First-principles data

Task: estimate the r2SCAN result for Ir-193 Moessbauer spectrometry of Hf4NiIr [I422].
Answer: δIS (Ir, rel. to Ir metal) 2.67 mm/s

Task: estimate the r2SCAN result for Ir-193 Moessbauer spectrometry of SrCa2IrO5 [Immm].
Answer: δIS (Ir, rel. to Ir metal) -0.82 mm/s

Task: estimate the r2SCAN result for Ir-193 Moessbauer spectrometry of Ti2IrN [R-3m].
Answer: δIS (Ir, rel. to Ir metal) 0.52 mm/s

Q: What does r2SCAN give for Ir-193 Moessbauer spectrometry of Rh2IrZn5 [I4/mmm]?
A: The δIS (Ir, rel. to Ir metal) is -0.95 mm/s.

Q: What does r2SCAN give for Ir-193 Moessbauer spectrometry of CsIrPbH6 [P3m1]?
A: The δIS (Ir, rel. to Ir metal) is 0.49 mm/s.

Q: What does r2SCAN give for Ir-193 Moessbauer spectrometry of Y5IrPd4 [P4/mmm]?
A: The δIS (Ir, rel. to Ir metal) is 1.67 mm/s.

Task: estimate the r2SCAN result for Ir-193 Moessbauer spectrometry of Sc2Co3Ir [R-3m].
Answer: δIS (Ir, rel. to Ir metal) 1.68 mm/s

Task: estimate the r2SCAN result for the 193Ir Mössbauer spectrum of Ba3Tb2IrO9 [P-3m1].
Answer: δIS (Ir, rel. to Ir metal) 0.98 mm/s

Q: What does r2SCAN give for the 193Ir Mössbauer spectrum of Zr2IrZn [Amm2]?
A: The δIS (Ir, rel. to Ir metal) is 2.06 mm/s.

Task: estimate the r2SCAN result for Ir-193 Moessbauer spectrometry of Zr2IrZn16 [R3m].
Answer: δIS (Ir, rel. to Ir metal) -0.65 mm/s

Q: What does r2SCAN give for Ir-193 Moessbauer spectrometry of InIrSe3 [R-3]?
A: The δIS (Ir, rel. to Ir metal) is -0.98 mm/s.

Task: estimate the r2SCAN result for Ir-193 Moessbauer spectrometry of NaNd2IrO6 [P2_1/c].
Answer: δIS (Ir, rel. to Ir metal) 0.04 mm/s

Task: estimate the r2SCAN result for Ir-193 Moessbauer spectrometry of Na6IrO6(O2) [P-1].
Answer: δIS (Ir, rel. to Ir metal) 1.67 mm/s

Task: estimate the r2SCAN result for Ir-193 Moessbauer spectrometry of Y6IrSi2 [P-62m].
Answer: δIS (Ir, rel. to Ir metal) 2.15 mm/s

Task: estimate the r2SCAN result for Ir-193 Moessbauer spectrometry of Ca3IrGa3Ge2 [P-62m].
Answer: δIS (Ir, rel. to Ir metal) 0.23 mm/s

Task: estimate the r2SCAN result for Ir-193 Moessbauer spectrometry of Ni5IrZn6 [Cmmm].
Answer: δIS (Ir, rel. to Ir metal) -0.59 mm/s

Task: estimate the r2SCAN result for the 193Ir Mössbauer spectrum of VIrPtZn [P4mm].
Answer: δIS (Ir, rel. to Ir metal) 0.74 mm/s

Q: What does r2SCAN give for Ir-193 Moessbauer spectrometry of MgIr2Al [P4/mmm]?
A: The δIS (Ir, rel. to Ir metal) is -0.36 mm/s.

Task: estimate the r²SCAN+rVV10 result for Ir-193 Moessbauer spectrometry of Ba5IrBr5 [C2/m].
Answer: δIS (Ir, rel. to Ir metal) 2.86 mm/s

Task: estimate the r2SCAN result for Ir-193 Moessbauer spectrometry of IrCuCdH6 [C2].
Answer: δIS (Ir, rel. to Ir metal) 0.15 mm/s

Q: What does r2SCAN give for Ir-193 Moessbauer spectrometry of La2IrAgIn [P2_1/m]?
A: The δIS (Ir, rel. to Ir metal) is 1.94 mm/s.

Task: estimate the r2SCAN result for the 193Ir Mössbauer spectrum of Cr5Ir [P4/mmm].
Answer: δIS (Ir, rel. to Ir metal) 0.59 mm/s

Q: What does r2SCAN give for Ir-193 Moessbauer spectrometry of Hf2RuIr [Cmcm]?
A: The δIS (Ir, rel. to Ir metal) is 1.82 mm/s.

Q: What does r2SCAN give for Ir-193 Moessbauer spectrometry of CoIrGe4 [P4/mmm]?
A: The δIS (Ir, rel. to Ir metal) is 0.35 mm/s.

Task: estimate the r²SCAN+rVV10 result for Ir-193 Moessbauer spectrometry of IrOCl3 [P4_2/mnm].
Answer: δIS (Ir, rel. to Ir metal) -0.06 mm/s

Task: estimate the r2SCAN result for Ir-193 Moessbauer spectrometry of LaIrSbO [P4/nmm].
Answer: δIS (Ir, rel. to Ir metal) -1.02 mm/s

Q: What does r2SCAN give for Ir-193 Moessbauer spectrometry of BaIrO3 [P6_3mc]?
A: The δIS (Ir, rel. to Ir metal) is -0.84 mm/s.

Task: estimate the r2SCAN result for Ir-193 Moessbauer spectrometry of Ni4IrPt5 [P4/mmm].
Answer: δIS (Ir, rel. to Ir metal) -0.43 mm/s

Task: estimate the r2SCAN result for Ir-193 Moessbauer spectrometry of YTiIr [P4/nmm].
Answer: δIS (Ir, rel. to Ir metal) 2.63 mm/s

Q: What does r2SCAN give for the 193Ir Mössbauer spectrum of InAlIrO6 [P-31c]?
A: The δIS (Ir, rel. to Ir metal) is 0.79 mm/s.

Q: What does r2SCAN give for Ir-193 Moessbauer spectrometry of Y5Sc4Ir4 [I4/m]?
A: The δIS (Ir, rel. to Ir metal) is 2.39 mm/s.

Q: What does r2SCAN give for Ir-193 Moessbauer spectrometry of ZrRhIrIn [I-4m2]?
A: The δIS (Ir, rel. to Ir metal) is 0.08 mm/s.